Formula & System & Theory & Remark & Result \\
\hline
bare Ru(0001) & reaction HfCl4 → HfCl3* + Cl* at a full inhibitor layer of 1-hexene (bound by BuCHCH2 → C6H11* + ½ H2; 4.4 per nm²), less one molecule per cell,, 1.57 nm² cell & optB88-vdW//r2SCAN+rVV10 & not checked against measurements; the inhibitors move aside, over an unknown barrier; the top may be a constrained point on the way into the layer & energy of the transition state with respect to the separated reactants -0.18 eV; ΔE$_{TS}$, inhibited minus uninhibited surface, each at its best site 2.06 eV \\
bare TiN(100) & reaction [C3H7O]* + Ru(tmm)(CO)3 → [C3H7O]Ru(tmm)(CO)2* + CO (Ru(tmm)(CO)3 = tricarbonyl(trimethylenemethane)ruthenium) at a full inhibitor layer of isopropanol (bound by iPrOH → C3H7O* + ½ H2; 5.0 per nm²), 1.78 nm² cell & optB88-vdW//r2SCAN+rVV10 & not checked against measurements; from a constrained structure, not a true saddle & energy of the transition state with respect to the separated reactants 5.54 eV; surface reaction barrier starting from the adsorbed state 6.11 eV \\
pristine W(110) & reaction Mo(NtBu)2(NMe2)2 → Mo(NtBu)(NMe2)2* + NtBu* (Mo(NtBu)2(NMe2)2 = bis(tert-butylimido)bis(dimethylamido)molybdenum) at a full inhibitor layer of butanethiol (bound by BuSH → C4H9S* + ½ H2; 6.1 per nm²), A = 1.48 nm² per cell & r2SCAN+rVV10 & not checked against measurements; a surface atom is drawn up, over an unknown barrier; the top may be a constrained point on the way into the layer & energy of the transition state with respect to the separated reactants 9.34 eV; ΔE$_{TS}$, inhibited minus uninhibited surface, each at its best site 14.52 eV \\
bare Cu(111) & reaction Cu(hfac)2 → Cu(hfac)* + hfac* (Cu(hfac)2 = bis(hexafluoroacetylacetonato)copper) at a full inhibitor layer of aniline (bound by aniline → C6H6N* + ½ H2; 5.4 per nm²), less one molecule per cell,, 1.48 nm² cell & optB88-vdW//r2SCAN+rVV10 & not checked against measurements; a lower path may exist; from a constrained structure, not a true saddle; other bonds change too & energy of the transition state with respect to the separated reactants 3.90 eV; ΔE$_{TS}$, inhibited minus uninhibited surface, each at its best site 5.65 eV \\
OH-terminated amorphous HfO$_2$ (6.7 OH nm⁻²) & reaction [C5H7O2]* + Hf(MeCp)2Me2 → Me* + [C5H7O2]Hf(MeCp)2Me* (Hf(MeCp)2Me2 = dimethylbis(methylcyclopentadienyl)hafnium) at a full inhibitor layer of acetylacetone (enol) (bound by Hacac + OH* → C5H7O2* + H2O; 3.3 per nm²), A = 1.19 nm² per cell & optB88-vdW//r2SCAN+rVV10 & not checked against measurements; from a constrained structure, not a true saddle; one patch of a glass that a learned potential made & energy of the transition state with respect to the separated reactants 1.94 eV; surface reaction barrier starting from the adsorbed state 2.90 eV \\
amorphous SiO2 with 4.1 OH per nm² & reaction Mo(CO)6 → Mo(CO)5* + CO at a full inhibitor layer of (dimethylamino)dimethyl(octyl)silane (bound by SiMe2(nOct)(NMe2) + H* → SiC10H23* + C2H7N; 2.8 per nm²), less one molecule per cell,, 1.45 nm² cell & r2SCAN+rVV10 & not checked against measurements; one patch of a glass that a learned potential made; the reference layer relaxed to a lower form; the slab has a lower form & energy of the transition state with respect to the separated reactants 0.98 eV; surface reaction barrier starting from the adsorbed state 1.50 eV; ΔE$_{TS}$, inhibited minus uninhibited surface, each at its best site 0.61 eV; reaction energy from the separated reactants to the adsorbed products 0.39 eV; E(separated products) − E(separated reactants) 0.55 eV \\